DFT results

- rhombohedral WGaLaO6 (No. 146): DFT-r2SCAN E_f -2.64 eV atom⁻¹
- tetragonal AlFe2B2 (No. 141): DFT-r2SCAN E_f -0.31 eV atom⁻¹
- NiTi5P2S4 (Pmma): DFT-PBEsol E_f -1.34 eV atom⁻¹
- tetragonal Zr2GeN4 (No. 115): DFT-r2SCAN E_f -1.16 eV atom⁻¹
- monoclinic TaMnLaCaO6 (No. 4): r²SCAN+U E_f -3.27 eV atom⁻¹
- NiCr3O6 (P21): r²SCAN+U E_f -1.95 eV atom⁻¹
- orthorhombic AgLuSrTe3 (No. 63): r²SCAN+rVV10 E_f -1.35 eV atom⁻¹
- orthorhombic InSc2N3 (No. 36): DFT-r2SCAN E_f -1.30 eV atom⁻¹
- TiGeO2 (P2/m): r²SCAN+U E_f -2.27 eV atom⁻¹
- trigonal Pb2F3 (No. 147): r²SCAN+rVV10 E_f -2.29 eV atom⁻¹
- monoclinic Ti5ScN6 (No. 12): DFT-r2SCAN E_f -1.98 eV atom⁻¹
- rhombohedral SnZn4O5 (No. 166): r²SCAN+rVV10 E_f -1.38 eV atom⁻¹
- orthorhombic RhCrV4 (No. 65): DFT-r2SCAN E_f -0.23 eV atom⁻¹
- Nb2Mn (I4/mcm): DFT-r2SCAN E_f 0.12 eV atom⁻¹
- rhombohedral NiGe6 (No. 166): DFT-r2SCAN E_f 0.03 eV atom⁻¹
- trigonal V5La2Sb3 (No. 164): r²SCAN+rVV10 E_f -0.46 eV atom⁻¹
- orthorhombic Ga3Cd2P3Se2 (No. 29): r²SCAN+rVV10 E_f -0.56 eV atom⁻¹
- monoclinic Cu3GeO5 (No. 10): DFT-r2SCAN E_f -1.09 eV atom⁻¹
- monoclinic Bi3Ni3Ti2 (No. 12): r²SCAN+rVV10 E_f -0.24 eV atom⁻¹
- rhombohedral IrSc2Ni3Ba6O18 (No. 166): DFT-HSE06 E_f -2.19 eV atom⁻¹
- orthorhombic Co3ThY (No. 71): DFT-r2SCAN E_f -0.09 eV atom⁻¹
- monoclinic KFe2Ti4O12H (No. 12): r²SCAN+U E_f -2.65 eV atom⁻¹
- trigonal Nb2ScZnN5 (No. 156), no spin: DFT-r2SCAN E_f -1.03 eV atom⁻¹
- triclinic BiYSr2Se5 (No. 2): DFT-r2SCAN E_f -1.78 eV atom⁻¹